Simulation summary

Crystal & Space group & Functional & B$_{0}$ [GPa] \\
\hline
DyMg7 & Cmcm & DFT (r2SCAN) & 40 \\
B$_{3}$AsSe$_{2}$ & No. 160 & r2SCAN+rVV10 & 59 \\